DFT results

Within r2SCAN, orthorhombic InCu2Mg6 (Immm) is found to have a bulk modulus B of 51 GPa.

Within r2SCAN, cubic Co16Si15As (Fm-3m) is found to have a bulk modulus B of 228 GPa.

Within PBEsol, GaTa2C MAX phase is found to have a bulk modulus B of 211 GPa.

Within r2SCAN, orthorhombic ordered Ba0.5Ca0.5TiO3 (Amm2) is found to have a bulk modulus B of 101 GPa.